DFT results

Within DD-RSH-CAM, a Pb-for-Zr substitution in ferroelectric orthorhombic ZrO2 (remark: this charge state isn't settled) is found to have a shortest Pb–O separation, defect charge +2 of 2.06 Å, a lead displacement from the lattice site in the +2 charge state of 0.15 Å, a shortest Pb–O separation, defect charge 0 of 2.07 Å, a lead displacement from the lattice site in the 0 charge state of 0.05 Å, a shortest Pb–O separation, defect charge -2 of 2.26 Å and a lead displacement from the lattice site in the -2 charge state of 0.13 Å.
Pb on Hf's site in HfZrO4 (Cmmm) was studied in r²SCAN, where its shortest Pb–O separation, defect charge 0 equals 2.13 Å and its lead displacement from the lattice site in the 0 charge state equals 0.00 Å.
A Pb-for-Y substitution in bixbyite Y2O3 (site 8a, first coordination shell 6 × O, average site–O distance 2.28 Å) was studied in DD-RSH-CAM, where its shortest Pb–O separation, defect charge -3 equals 2.47 Å and its lead displacement from the lattice site in the -3 charge state equals 0.64 Å.
Within HSE06, a Pb-for-Ti substitution in anatase (TiO2) (remark: this charge state isn't settled) is found to have a shortest Pb–O separation, defect charge -2 of 2.23 Å and a lead displacement from the lattice site in the -2 charge state of 0.01 Å.
Pb on In's site in ZnInGaO4 (R3m) was studied in HSE06, where its shortest Pb–O separation, defect charge +1 equals 2.17 Å, its lead displacement from the lattice site in the +1 charge state equals 0.01 Å, its shortest Pb–O separation, defect charge -1 equals 2.41 Å and its lead displacement from the lattice site in the -1 charge state equals 0.22 Å.
A Pb-for-Ta substitution in B-Ta2O5 was studied in DD-RSH-CAM, where its shortest Pb–O separation, defect charge -3 equals 2.21 Å and its lead displacement from the lattice site in the -3 charge state equals 0.20 Å.
Within r²SCAN, a Pb-for-Al substitution in corundum (Al2O3) is found to have a shortest Pb–O separation, defect charge +1 of 2.01 Å, a lead displacement from the lattice site in the +1 charge state of 0.18 Å, a shortest Pb–O separation, defect charge 0 of 2.08 Å, a lead displacement from the lattice site in the 0 charge state of 0.36 Å, a shortest Pb–O separation, defect charge -1 of 2.16 Å and a lead displacement from the lattice site in the -1 charge state of 0.48 Å.
Within r²SCAN, a Pb-for-W substitution in monoclinic O3 W1 (P21/c) (remark: this charge state isn't settled) is found to have a shortest Pb–O separation, defect charge +2 of 2.02 Å, a lead displacement from the lattice site in the +2 charge state of 0.41 Å, a shortest Pb–O separation, defect charge -2 of 2.07 Å and a lead displacement from the lattice site in the -2 charge state of 0.06 Å.